Crystal; Symmetry; System; Theory; Remark; Energy relative to the zinc blende structure [meV/atom]
wurtzite CSi; -; wurtzite starting geometry; PET-MAD-S 1.6 (machine-learned potential); -; 12.76
wurtzite AlAs; P63mc; -; r2SCAN+D3(BJ); doubtful: it includes the strain energy of another functional's geometry; 6.73
rock-salt MgSe; Fm-3m; -; WC; -; -52.49
wurtzite BAs; P63mc; -; GFN1-xTB (tight binding); -; 17.00
tetragonal SeZn; P4/nmm, no. 129; -; PBE+D4; -; 167.7
wurtzite InAs; P63mc; -; PBE+D3(BJ); doubtful: it includes the strain energy of another functional's geometry; 9.62
wurtzite GaP; P6_3mc, no. 186; -; DFT-PBE; -; 9.61
beta-tin-type InSb; -; -; DFT-PBEsol; doubtful; 52.48